Compound & Symmetry & System & Theory & Remark & Result \\
\hline
amorphous Ta2O5 & - & one H2 molecule, at one cell's lowest site, centred 3.15 Å from the nearest atom of the undisturbed glass, closest contact H to O 2.85 Å & PBE0-D3(BJ) on r²SCAN+rVV10 geometries & not checked against measurements; a learned potential made the glass & insertion energy (from the gas phase, negative when bound) -0.21 eV \\
interstitial Sn in OSG (SiCOH) (a quarter of bridging linkages CH$_{2}$) & - & q = 0, average of the lowest-energy sites of the cells & PBEsol on r²SCAN geometries & not checked against measurements; the glass is a bond-switching model & formation energy with μ_Sn = E(bulk Sn) 2.10 eV; solution energy relative to an isolated Sn atom -1.47 eV \\
Ti$_{2}$AlN & P6$_{3}$/mmc & Co on the Al site & DFT-r2SCAN & not checked against measurements & Co impurity formation energy, referenced to bulk Co and bulk Al 1.24 eV \\
amorphous Ta$_{36}$Si$_{14}$N$_{50}$ with one added Si atom & - & relaxed from the largest voids, site-averaged & DFT-r2SCAN & not checked against measurements; a learned potential made the glass; the glass settled further at some sites & formation energy with μ_Si = E(bulk Si) 0.71 eV \\
Ta$_{4}$N$_{3}$ & I4/mmm & Cu on the Ta site, ordered alloy, most stable of the symmetry-inequivalent sites & PBEsol on r²SCAN geometries & not checked against measurements & Cu impurity formation energy, referenced to bulk Cu and bulk Ta 2.03 eV \\
amorphous Si$_{44}$N$_{62}$H$_{26}$ (a model of SiN:H at 20 at.% H concentration) & - & one H2O molecule, lowest-energy site in one cell, centered 2.06 Å from the nearest atom of the pristine glass, shortest H–H contact 1.69 Å & PBE0-D3(BJ) on r²SCAN+rVV10 geometries & not checked against measurements; the glass is a bond-switching model; for the intact gas, which may also react with the glass & insertion energy (from the gas phase, negative when bound) -0.65 eV \\
Ru & P6$_{3}$/mmc & Br–vacancy complex, Br coordinated by 12 Ru, vacancy formation energy included, Br from HBr releasing H$_{2}$ & DFT-r2SCAN & not checked against measurements & solution energy without ZPE correction 4.61 eV; solution energy E$_{sol}$ including zero-point energy 4.60 eV \\
fluorosilicate glass (SiOF) with 7% F (modelled as Si36F8O68) & - & one HCl molecule, at one cell's lowest site, centred 2.9 Å from the nearest atom of the undisturbed glass, closest contact H to F 2.32 Å & r²SCAN+rVV10 & not checked against measurements; the glass is a bond-switching model & insertion energy (from the gas phase, negative when bound) -0.42 eV; ΔZPE of dissolution 0.03 eV \\
an extra Ru atom in amorphous Ga2O3 & - & charge +4, Fermi level at mid-gap, mean over cells' lowest sites & DFT-r2SCAN & not checked against measurements; a learned potential made the glass & formation energy with μ_Ru = E(bulk Ru) 0.80 eV; solution energy relative to an isolated Ru atom -5.47 eV \\
Sb interstitial in hydrogenated amorphous silicon carbonitride (a-SiCN:H, 39 at.% H) & - & +1 charge state, Fermi level at the middle of the gap, averaged over supercells using the most stable site in each & r²SCAN+rVV10 on r²SCAN geometries & not checked against measurements; the glass is a bond-switching model; the glass settled further in some cells & formation energy with μ_Sb = E(bulk Sb) 2.21 eV; solution energy relative to an isolated Sb atom -0.58 eV \\
amorphous TaN with one added Si atom & - & relaxed from the largest voids, site-averaged & DFT-r2SCAN & not checked against measurements; a learned potential made the glass; the glass settled further at some sites & formation energy with μ_Si = E(bulk Si) 0.65 eV \\
an extra Li atom in amorphous Sc2O3 & - & charge +1, Fermi level at mid-gap, mean over cells' lowest sites & DFT-r2SCAN & not checked against measurements; a learned potential made the glass & formation energy with μ_Li = E(bulk Li) -1.97 eV; solution energy relative to an isolated Li atom -3.55 eV \\
hydrogenated a-SiC containing 42 atom % H (Si$_{40}$C$_{44}$H$_{60}$ supercell) & - & one CO molecule, min.-energy site, 1 cell, d(center–nearest atom) = 2.84 Å in pristine glass, min. contact d(O···H) = 2.60 Å & PBE0-D3(BJ) on r²SCAN+rVV10 geometries & not checked against measurements; the glass is a bond-switching model; for the intact gas, which may also react with the glass & insertion energy (from the gas phase, negative when bound) -0.37 eV \\
compacted amorphous SiO$_{2}$ & - & one Xe atom, min.-energy site, 1 cell, d(center–nearest atom) = 2.41 Å in pristine glass, min. contact d(Xe···O) = 2.92 Å & PBE0-D3(BJ) on r²SCAN+rVV10 geometries & not checked against measurements; the glass is a bond-switching model & insertion energy (from the gas phase, negative when bound) 1.11 eV \\
an extra Na atom in amorphous Ga2O3 & - & charge +1, Fermi level at mid-gap, mean over cells' lowest sites & DD-PBE0 on r²SCAN geometries & not checked against measurements; a learned potential made the glass & solution energy relative to an isolated Na atom -4.29 eV \\
extra aluminum atom in amorphous SiOₓ where x = 1.5 & - & +2 charge state, Fermi level at the middle of the gap, averaged over supercells using the most stable site in each & r²SCAN+rVV10 on r²SCAN geometries & not checked against measurements; the glass is a bond-switching model; charge or spin leaves the guest in some cells & formation energy with μ_Al = E(bulk Al) 3.57 eV; solution energy relative to an isolated Al atom -0.17 eV \\